{"formula": "TiAl₃", "sg": "I4/mmm, tetragonal", "case": "silver on the titanium site", "xc": "RPBE on r2SCAN geometries", "remark": "not checked against measurements", "Ag impurity formation energy, referenced to bulk Ag and bulk Ti [eV]": 1.98}
{"formula": "TiC", "sg": "Fm3̄m, cubic", "case": "interstitial ruthenium", "xc": "RPBE on r2SCAN geometries", "remark": "not checked against measurements", "solution energy of Ru relative to bulk Ru [eV]": 7.29}
{"formula": "Cu interstitial in hydrogenated amorphous silicon nitride (a-SiN:H, 20 at.% H)", "case": "charge state +1, E_F at midgap, averaged over the lowest-energy site of each cell", "xc": "DD-PBE0 on r2SCAN geometries", "remark": "not checked against measurements; the glass is a bond-switching model; the glass settled further in some cells; the guest binds to a flaw of the glass in some cells", "solution energy relative to a free Cu atom [eV]": -1.99}
{"formula": "added Ir atom in a-HfO₂", "case": "charge state +2, E_F at midgap, averaged over the lowest-energy site of each cell", "xc": "DFT (r2SCAN)", "remark": "not checked against measurements; a learned potential made the glass; the glass settled further in some cells", "solution energy referenced to bulk Ir [eV]": 3.54, "solution energy relative to a free Ir atom [eV]": -3.56}
{"formula": "single added Na atom in borophosphosilicate glass of composition B:P:Si = 3:2:14", "case": "charge state +1, E_F at midgap, averaged over the lowest-energy site of each cell", "xc": "PBEsol on r2SCAN geometries", "remark": "not checked against measurements; the glass is a bond-switching model", "solution energy referenced to bulk Na [eV]": -2.19, "solution energy relative to a free Na atom [eV]": -3.34}
{"formula": "NbAl₃", "sg": "I4/mmm, tetragonal", "case": "O bound to the Nb vacancy, relative to the defect-free crystal, O adjacent to 4 Al, H₂O as O source and H₂ as by-product, pure Nb as reservoir for the removed Nb", "xc": "DFT (r2SCAN)", "remark": "not checked against measurements", "dissolution energy neglecting zero-point vibrations [eV]": 1.75, "ZPE-corrected solution energy [eV]": 1.50}
{"formula": "organosilica glass (SiCOH) with Si:CH3 = 3:1 (model composition Si₃₀C₁₀O₅₅H₃₀)", "case": "one H2 molecule, lowest-energy site in one cell, centered 2.82 Å from the nearest atom of the pristine glass, shortest H–H contact 2.76 Å", "xc": "PBE0-D3(BJ) on r2SCAN+rVV10 geometries", "remark": "not checked against measurements; the glass is a bond-switching model", "insertion energy (from the gas phase, negative when bound) [eV]": -0.15}
{"formula": "hydrogenated amorphous silicon, with 10% H (modelled as H12Si108)", "case": "one NO molecule, at one cell's lowest site, centred 2.53 Å from the nearest atom of the undisturbed glass, closest contact N to Si 2.02 Å", "xc": "rev-vdW-DF2 on r2SCAN+rVV10 geometries", "remark": "not checked against measurements; a learned potential made the glass; the search can miss sites where the gas takes an electron or reacts; for the intact gas, which may also react with the glass; the gas is partly an ion, which semilocal DFT favours", "insertion energy (from the gas phase, negative when bound) [eV]": -0.43}
{"formula": "Os", "sg": "P6₃/mmc, hexagonal", "case": "cobalt substitutional", "xc": "optB86b-vdW on r2SCAN geometries", "remark": "not checked against measurements", "solution energy of Co relative to bulk Co [eV]": 0.44}
{"formula": "an extra Rh atom in amorphous Al2O3", "case": "charge +3, Fermi level at mid-gap, mean over cells' lowest sites", "xc": "r2SCAN+rVV10 on r2SCAN geometries", "remark": "not checked against measurements; a learned potential made the glass", "solution energy referenced to bulk Rh [eV]": 5.19, "solution energy relative to a free Rh atom [eV]": -0.60}
{"formula": "additional Cd atom in organosilicate glass (SiCOH) with a 25% fraction of CH₂ bridging groups", "case": "charge state +1, E_F at midgap, averaged over the lowest-energy site of each cell", "xc": "r2SCAN+rVV10 on r2SCAN geometries", "remark": "not checked against measurements; the glass is a bond-switching model", "solution energy referenced to bulk Cd [eV]": 2.22, "solution energy relative to a free Cd atom [eV]": 0.89}
{"formula": "TiB2", "sg": "P6/mmm", "case": "Ag on B's site", "xc": "PBEsol on r2SCAN geometries", "remark": "not checked against measurements; may not be converged with the cell's size", "Ag impurity formation energy, referenced to bulk Ag and bulk B [eV]": 7.29}